First-principles data

L12 Pd3Fe / PBEsol / density ρ: 11.13 g/cm^3 / ⟨dNN⟩: 2.705 angstrom / lattice constant a: 3.825 angstrom / mean bond length between the Fe site and its 12 nearest neighbours: 2.705 angstrom [measured: a = 3.848 Å (L1_2)]
D022 vanadium trialuminide / r2SCAN / ⟨vF⟩: 2.252 10⁵ m/s
Cr2BaSi2O8 in P-3m1, no. 164 / PBE+U / lattice constant a: 5.432 angstrom / c lattice constant: 8.308 angstrom
PbSnCl4 in P4/nmm / rVV10 / ΔEf: -1.20 eV per atom
TiSiCO6 in P2, no. 3, using the SiGeCO6 cell parameters / PBEsol / calculated lowest direct band-gap energy E_dir: 4.060 eV
yttrium monophosphide in Fm-3m, no. 225, using the YAs cell parameters / MACE-MPA-0 (machine-learned potential) (remark: without LO-TO splitting) / highest optical phonon frequency at Γ: 183 1/cm
BTaC2 in P63mc, no. 186 / PBEsol / density ρ: 8.710 g/cm^3 / ⟨dNN⟩: 1.773 angstrom / lattice constant a: 3.111 angstrom / c lattice constant: 9.817 angstrom / mean bond length between the Ta site and its 4 nearest neighbours: 2.021 angstrom
RuPt2CoSi4 in Pm, no. 6, pressure: 3 GPa / r2SCAN / volume: 13.6 Å³/atom
NiRu2 in P-3m1, no. 164 / LDA / mean density of states in a window of roughly ±0.2 eV centred on EF: 1.343 states/eV per atom / ⟨vF⟩: 3.765 10⁵ m/s
TiHf2O6 in P-3m1, no. 164, using the Hf2ZrO6 cell parameters / PBEsol / hole conductivity effective mass (directional harmonic mean): 0.697 m₀
WMoS2Se2 in P3m1, -1% uniaxial strain along [11-20] / PBE+D3(BJ) / E(ε) − E(0): 1.256 meV per atom / uniaxial tensile stress (negative in compression): -2.120 GPa
AgLi6BiO6 in R-3m / PBE / volume: 10.8 Å³/atom
Pb3C2Ge in P3m1, no. 156 / PET-MAD-S 1.6 (machine-learned potential) / K0: 59 GPa
α-silver difluoride in Pbca, no. 61, -3% axial strain in the [100] direction / LDA / mean density of states in a window of roughly ±0.4 eV centred on EF: 0.588 states/eV per atom
SnGeSi2O8 in Imm2, +2% biaxial strain in the (010) plane / SevenNet-0 (machine-learned potential) / volume: 9.9 Å³/atom
YLaO2F2 in R3m, no. 160 / PBEsol / density ρ: 5.797 g/cm^3 / ⟨dNN⟩: 2.332 angstrom / lattice constant a: 3.905 angstrom / c lattice constant: 19.38 angstrom / mean bond length between the La site and its 8 nearest neighbours: 2.453 angstrom
Si5Ge3 in P-43m, no. 215, -1.5% axial strain in the [110] direction / GFN1-xTB (tight binding) (remark: without LO-TO splitting) / highest optical phonon frequency at Γ: 421 1/cm
AlRhLi2 in F-43m, no. 216 / PW91 / ΔEf: -0.50 eV per atom
ScGaP2O8 in P-4, +2% biaxial strain in the (001) plane, other dimensions held / PBEsol / electron effective mass m*: 0.73 m₀
Sn3Ge5 in Pm, no. 6, pressure: 0.5 GPa / r2SCAN / mean density of states in a window of roughly ±0.4 eV centred on EF: 0.052 states/eV per atom
Hg4S2SeTe in P3m1, no. 156, -1% (11-20) biaxial strain / PET-OMat-S (machine-learned potential) / volume: 30.1 Å³/atom
Zr3HfO8 in C2/m, no. 12 / LDA / electron effective mass m*: 0.74 m₀
GeSi7C8 in P3m1, no. 156 / r2SCAN / calculated lowest direct band-gap energy E_dir: 3.765 eV
PtRu in P-6m2, no. 187, under biaxial strain of +3% in the (11-20) plane, other dimensions fixed / r²SCAN+SOC / calculated band gap: 0.00 eV
KNaGeAs2 in Ima2 / LDA / ΔEf: -0.35 eV per atom
Pt3CoHf2Si4 in C222, no. 21 / PBEsol / ΔEf: -0.79 eV per atom
In6P3As2Sb in P3m1, no. 156 / rSCAN / ΔEf: -0.32 eV per atom
Hf5Al2C3 in R-3m, on the lattice of Ti5Al2C3 / optB88-vdW / mean density of states in a window of roughly ±0.2 eV centred on EF: 0.271 states/eV per atom
AgCrS2 in C2/m, +2.4% biaxial strain in the (001) plane / PBEsol / d_max from S to its first coordination shell: 2.385 angstrom / lattice strain perpendicular to the (001) planes: -2.622 %
zinc-blende GaP in F-43m / HSE06@PBE / calculated band gap: 2.29 eV [measured: band gap = 2.3 eV (p-type)]
Sn2Mg2GeO8 in C2/m, no. 12 / PBE / volume: 12.2 Å³/atom
Ni2AsBr in P-6m2, at 15 GPa / PBEsol / lattice constant a: 3.506 angstrom / c lattice constant: 5.223 angstrom / density ρ: 8.129 g/cm^3 / ⟨dNN⟩: 2.381 angstrom / min. Ni–1NN distance: 2.351 angstrom / d_max from Ni to its first coordination shell: 2.470 angstrom